DFT results

- B$_3$S$_6$Sb [No. 2], gap: HSE06, wavelength: 589, thickness: 500: r2SCAN with spin-orbit coupling, by independent particles and with the shift to HSE06's gap, at long wavelengths zero-frequency IPA refractive index n(0) including spin–orbit interaction 2.25, independent-particle birefringence in the long-wavelength limit including SOC 0.505